DFT results

r2SCAN-D4//ωB97X-D3(BJ) run on product complex of the gas-phase reaction Mo(N(CH3)2)4 + cyclo[NHSiH2NHSiH2] → Mo(cyclo[NSiH2NHSiH2])(N(CH3)2)3 + HN(CH3)2, singlet; second reactant: a molecular model of a silazane ring of two Si; surface modeled: silicon nitride (remark: not checked against measurements; a structure keeps a stray imaginary mode) finished: enthalpy minus the summed enthalpies of the isolated reactants, all at 298 K = -39.0 kJ mol⁻¹
HISS run on copper substituting for gallium together with added hydrogen near the amorphous SiO₂/amorphous InGaZnO₄ interface, distance from interface 1 into the amorphous InGaZnO₄: 2.8 Å (remark: one site in one model; a metastable level in HSE06; the glass itself may hold the carrier; not checked against measurements) finished: ε(+1/0) − E_VBM, a-InGaZnO₄ = 0.93 eV
r2SCAN molecular dynamics run on Cl/Cu(110) at a coverage of 8.4 atoms/nm², recoil ejection of Cl from the surface, 3.584 eV Cl recoil perpendicular to and away from the surface, site 0.41 Å below the outermost atom, 3 Cl–Cu surface bonds, cell area 0.72 nm², 0 K, one run finished: strongest attractive force pulling the chlorine atom back towards the surface = 1.73 eV/Å, upward displacement of the Cl atom at maximum force = 0.93 Å, θ_exit (from the surface normal, as the Cl comes clear) = 10 deg, lateral kinetic energy of the Cl atom as it clears the surface = 0.02 eV, slab kinetic energy at the moment of Cl escape = 0.10 eV, largest slab-atom displacement at the moment the ejected Cl comes clear = 0.24 Å
r2SCAN+rVV10 run on amorphous SiOCN with 11 at.% H (Si₄₀O₄₀N₁₈C₁₀H₁₄ model), reaction Si-O + HCl → Si-Cl + H-O of one molecule with one Si-O bond, at one 1.63 Å bond picked for a low transition state and for a low product, with the attacked Si bonded to 4 O, and the leaving O to 2 Si at an angle of 144° to the bond, in the product (remark: the glass is a bond-switching model) finished: attacked-Si Bader charge = 3.19 e, partial charge (Bader) on the leaving O = -1.47 e, net Bader charge on the reacting molecule's Cl = -0.77 e, Bader charge of the transferred hydrogen = 0.65 e